One impact of a neutral 15 eV Ar atom on reconstructed F-terminated amorphous Al2O3 (incident along the normal, aimed at a point 0.1 Å from the highest atom, which is F, on a line that passes 0.07 Å from F 1.3 Å above the top and 0.98 Å from Al at the top, slab at 0 K, at the moment of the greatest force on the projectile) was studied in RPBE on r2SCAN geometries (remark: not checked against measurements; one trajectory, not a mean; a learned potential made the glass), where its potential energy change ΔE_pot from the resting slab and far-off projectile equals 6.45 eV. Within PBEsol on r2SCAN geometries, one impact of a neutral 5 eV H atom on bare W(110) surface (incident along the normal, on a line that passes 0.87 Å from W at the top and 0.84 Å from W 2.1 Å below the top, slab at 0 K, at the moment of the greatest force on the projectile) (remark: not checked against measurements; one trajectory, not a mean; leaves out the loss to the electrons, which may be larger) is found to have a potential energy change ΔE_pot from the resting slab and far-off projectile of 1.25 eV. One impact of a neutral 35 eV Ar atom on Si0.5Ge0.5(100)-(2×1), with one Cl on each dimer atom (incident along the normal, aimed at a point 0.1 Å from the middle of the widest gap between the top atoms, on a line that passes 1.85 Å from Ge 1.2 Å below the top and 0.23 Å from Ge 2.5 Å below the top, slab at 0 K, at the moment of the greatest force on the projectile) was studied in r2SCAN+rVV10 on r2SCAN geometries (remark: not checked against measurements; one trajectory, not a mean), where its potential energy change ΔE_pot from the resting slab and far-off projectile equals 24.02 eV. One impact of a neutral 25 eV Kr atom on Cl-modified Si(100) (10.2 Cl nm⁻² added to the bare p(2×2) buckled-dimer reconstruction) (incident along the normal, on a line that passes 1.55 Å from Cl 0.7 Å below the top and 1.81 Å from Cl 1.9 Å below the top, slab at 0 K, at the moment of the greatest force on the projectile) was studied in r2SCAN (remark: not checked against measurements; one trajectory, not a mean), where its potential energy change ΔE_pot from the resting slab and far-off projectile equals 4.69 eV. Within RPBE on r2SCAN geometries, one impact of a neutral 15 eV Ar atom on bare TiN(100) (incident along the normal, on a line that passes 1.08 Å from N at the top and 1.12 Å from Ti 0.2 Å below the top, slab at 0 K, at the moment of the greatest force on the projectile) (remark: not checked against measurements; one trajectory, not a mean) is found to have a potential energy change ΔE_pot from the resting slab and far-off projectile of 10.01 eV. Within PBEsol on r2SCAN geometries, one impact of a neutral 50 eV Xe atom on bare m-HfO2(-111) surface (incident along the normal, aimed at a point 0.1 Å from the highest Hf atom, on a line that passes 1.69 Å from O at the top and 0.10 Å from Hf 0.9 Å below the top, slab at 0 K, at the moment of the greatest force on the projectile) (remark: not checked against measurements; one trajectory, not a mean) is found to have a potential energy change ΔE_pot from the resting slab and far-off projectile of 30.10 eV. Within r2SCAN+rVV10 on r2SCAN geometries, one impact of a neutral 50 eV Ar atom on α-quartz SiO2(0001) with 9.7 geminal silanols per nm² and an OH-for-F exchange density of 6.3 nm⁻² (incident along the normal, aimed at a point 0.1 Å from the highest Si atom, on a line that passes 1.10 Å from F 0.1 Å above the top and 1.50 Å from O 0.4 Å below the top, slab at 0 K, at the moment of the greatest force on the projectile) (remark: not checked against measurements; one trajectory, not a mean) is found to have a potential energy change ΔE_pot from the resting slab and far-off projectile of 18.52 eV. Within r2SCAN+rVV10 on r2SCAN geometries, one impact of a neutral 35 eV Ar atom on reconstructed clean β-Si3N4(0001) (incident along the normal, aimed at a point 0.1 Å from the highest Si atom, on a line that passes 0.10 Å from Si 0.6 Å below the top and 1.66 Å from N at the top, slab at 0 K, at the moment of the greatest force on the projectile) (remark: not checked against measurements; one trajectory, not a mean) is found to have a potential energy change ΔE_pot from the resting slab and far-off projectile of 19.45 eV.